Computed values

According to DFT (r2SCAN), hcp Ru (11-21)[1-100] symmetric tilt grain boundary containing V (Ru-site substitution in the boundary plane, coverage one solute per 0.84 nm²) (remark: this method missed its lab check) has an energy change on moving the solute from a substitutional site in bulk Ru to the segregation site of -0.27 eV.
According to DFT (PBEsol), Sn at the coincidence interface of Ru(0001) with N-terminated TiN(111) (one solute atom per 1.01 nm², matched at 16:13 surface cells, rotated by 13.9°, TiN strained by 0.3% and 0.3%) (remark: not checked against measurements; an idealized interface, with no sites tried inside the TiN) has a lowest segregation energy, referenced to a substitutional site in bulk Ru (negative values favour segregation) of -0.46 eV.
According to DFT (r2SCAN), Fe at the Ru(0001)/β-Si3N4(0001) coincidence interface (Ru replaced by a solute atom 3.1 Å from the interface, coverage one solute per 1.58 nm², 25 and 3 surface cells matched, relative rotation 30°, Si3N4 strained 2.6% and 2.6%) (remark: not checked against measurements; an idealized interface, with no sites tried inside the Si3N4) has an energy change on moving the solute from a substitutional site in bulk Ru to the segregation site of -0.14 eV.
According to DFT (PBEsol), molybdenum segregated at the Ru(0001)∥N-terminated wz-AlN(000-1) coincidence interface (A = 0.76 nm² per solute, coincidence lattice of 4:3 surface meshes, azimuthal rotation 30°, AlN strained by 0.5% and 0.5%) (remark: not checked against measurements; an idealized interface, with no sites tried inside the AlN) has a lowest segregation energy, referenced to a substitutional site in bulk Ru (negative values favour segregation) of -0.75 eV.